Computed values

Calculations on one niobium atom on an unsupported 1H-NbS2 monolayer with a pair of sulfur vacancies stacked directly above one another in the two faces (at the transition state for passing through) with rev-vdW-DF2 yield a deformation energy of the sheet of 2.56 eV.
With r²SCAN+rVV10, we obtain for Pd on free-standing pristine 1L 1H-WSe2 under +4% biaxial strain (tensile) (at the transition state for passing through) a deformation energy of the sheet of 4.77 eV.
Calculations on one Ti adatom on free-standing monolayer h-BN with a four-atom hole (one N and its three neighbours) whose 6 rim atoms are replaced by O (at the transition state for passing through) with r²SCAN+rVV10 yield a deformation energy of the sheet of 0.45 eV.
With r²SCAN+rVV10, we obtain for single Ni atom on freestanding 1T-SnS2 monolayer with two S vacancies at nearest sites on opposite faces (at the transition state for passing through) a deformation energy of the sheet of 0.82 eV.
Calculations on one Ag atom on free-standing monolayer 1H-MoS2 with a 21.8° tilt boundary of pentagons and heptagons, with Mo-Mo bonds (at the transition state for passing through) with r²SCAN+rVV10 yield a deformation energy of the sheet of 1.88 eV.
Calculations on Ru on free-standing pristine 1L 1H-WSe2 under +4% biaxial strain (tensile) (at the transition state for passing through) with r²SCAN+rVV10 yield a deformation energy of the sheet of 2.43 eV.
Calculations on Pb single atom on pristine 1H-phase NbS2 monolayer, free-standing (at the transition state for passing through) with rev-vdW-DF2 yield a deformation energy of the sheet of 5.70 eV.
With r²SCAN+rVV10, we obtain for one Rh atom on a substrate-free 1H-WS2 single layer with an isolated S vacancy in the upper atomic plane of S (at the transition state for passing through) a deformation energy of the sheet of 6.76 eV.
Calculations on single Au atom on freestanding h-BN monolayer with a 21.8° tilt grain boundary of pentagon-heptagon (5-7) pairs containing N-N bonds (at the transition state for passing through) with r²SCAN+rVV10 yield a deformation energy of the sheet of 7.09 eV.
Calculations on one iron atom on an unsupported 1H-MoSe2 monolayer with a pair of selenium vacancies stacked directly above one another in the two faces (at the transition state for passing through) with r²SCAN+rVV10 yield a deformation energy of the sheet of 3.06 eV.
With r²SCAN+rVV10, we obtain for Pt/h-BN (one Pt atom, pristine unsupported monolayer) (at the transition state for passing through) a deformation energy of the sheet of 9.30 eV.
Calculations on one molybdenum atom on an unsupported 1H-TaS2 monolayer with a pair of sulfur vacancies stacked directly above one another in the two faces (at the transition state for passing through) with rev-vdW-DF2 yield a deformation energy of the sheet of 2.52 eV.
Calculations on one Sn atom on substrate-free monolayer 1H-MoS2 with a Mo-centred vacancy including three of its first-shell S atoms (cut from the top face) (at the transition state for passing through) with r²SCAN+rVV10 yield a deformation energy of the sheet of 0.79 eV.
Calculations on Ta single atom on a free-standing 1H-MoSe2 monolayer with a single O-for-Se substitution in the top Se layer (at the transition state for passing through) with r²SCAN+rVV10 yield a deformation energy of the sheet of 8.11 eV.
Calculations on Li single atom on divacancy-defective freestanding h-BN monolayer (at the transition state for passing through) with r²SCAN+rVV10 yield a deformation energy of the sheet of 0.30 eV.
Calculations on isolated Bi atom on substrate-free 1H-MoS2 single layer with a same-side S vacancy pair on nearest-neighbour sites of the upper face (at the transition state for passing through) with r²SCAN+rVV10 yield a deformation energy of the sheet of 7.40 eV.